First-principles data

Task: estimate the r2SCAN+rVV10 result for D019 WCo3 in P63/mmc (+3% biaxial strain in the (10-10) plane, other dimensions held).
Answer: theoretical band gap 0.00 eV